[DFT-PBEsol] CoNi2AgAl4 [P4/mmm]: bulk modulus B_0 = 159 GPa
[r²SCAN+SOC] ScNi5 [Cmmm]: total magnetic moment per atom = 0.32 μB per atom
[WC] Sc2Mn3Ir [R-3m] (remark: doubtful): total magnetic moment per atom = 0.12 μB per atom
[vdW-DF3-opt1] ordered Cs0.5Rb0.5MgAs [P4mm] (remark: without LO-TO splitting): ω_max(Γ) = 286 cm-1
[AM05] La2YSnN [P4/mmm]: atomic volume = 24.3 Å³/atom
[r²SCAN+SOC] ordered Sn0.4Ge0.2Si0.4 [R-3m], +1.6% biaxial strain in the (0001) plane, other dimensions held: theoretical band-gap energy = 0.00 eV
[SCAN0] ordered MgGe0.5Si0.5P2 [I-4]: theoretical E_g^dir = 2.892 eV
[r²SCAN+SOC] Sr2CuZn [R3m]: density of states N(E) averaged over approximately E_F ± 0.2 eV = 0.670 states/eV per atom, average Fermi velocity = 5.111 10⁵ m/s
[DFT-r2SCAN] MgY4Se7 [Cm]: bulk modulus B_0 = 65 GPa
[PET-OMAD-S (machine-learned potential)] InGa2Sn [Fm-3m]: min. optical phonon freq. at Γ (imag. as negative) = 77.82 cm-1
[DFT-PBEsol] CsGeF3 [R3c]: stiffness matrix element C13 = 3.87 GPa, stiffness matrix element C33 = 31.79 GPa, stiffness matrix element C44 = 3.41 GPa, ν_H = 0.329, polycrystalline P-wave velocity = 1.988 km/s, transverse elastic wave velocity in the polycrystal = 1.004 km/s
[DFT-HSE06] ordered HgSe0.75Te0.25 [R3m], +1.2% biaxial strain in the (11-20) plane: total energy per atom referenced to zero strain = 2.112 meV per atom, average in-plane stress (tensile positive) = 0.955 GPa
[PET-OMat-S (machine-learned potential)] LiIn3As2Te2 [P-4m2]: bulk modulus B_0 = 33 GPa
[DFT-r2SCAN] ordered Mg0.2Hg0.8S0.2Te0.8 [Imm2]: largest Hg–ligand distance in the first coordination shell = 2.845 Å
[DFT-PBEsol] Rh3Cu [P4/mmm]: enthalpy of formation = 0.04 eV atom⁻¹
[rev-vdW-DF2] AgTlS [P4/nmm]: stiffness matrix element C13 = 31.58 GPa, stiffness matrix element C33 = 39.03 GPa, stiffness matrix element C44 = 1.38 GPa, ν_H = 0.425